Computed values

Task: estimate the optB88-vdW//rev-vdW-DF2 result for the reaction cyclo[CH(SiH3)CHCHCHCH]* → (Cp)* + SiH3* on Co/Si-terminated CoSi(100) (remark: not checked against measurements).
Answer: ΔE of reaction with adsorbates at infinite separation -0.21 eV